DFT results

When Fe on Ga's site next to interstitial N in wurtzite GaN (P63mc) (charge +2, spin 2, about C1 symmetry, nucleus: Ga with 4 N at 1.94 to 1.97 Å, 3.26 Å from the atom with the most spin) is calculated with PBEsol on HSE06 geometries (remark: may be spin-contaminated; the sign means little, as η is near 1), the nuclear quadrupole coupling constant (NQCC) of gallium-69 is 6.68 MHz.

We ran DD-PBE0 on HSE06 geometries on Si on Ga's site next to Zn on Ga's site in beta-Ga2O3 (C2/m) (charge +1, spin 1/2, on the Ga site with 4 O at a mean 1.84 Å and the Ga site with 4 O at a mean 1.84 Å, about C1 symmetry, nucleus: Ga with 6 O at 1.93 to 2.07 Å, 2.03 Å from the atom with the most spin) and found that its nuclear quadrupole coupling constant (NQCC) of gallium-69 is 11.6 MHz and its net unpaired spin inside the atomic Voronoi polyhedron is -0.006 electrons.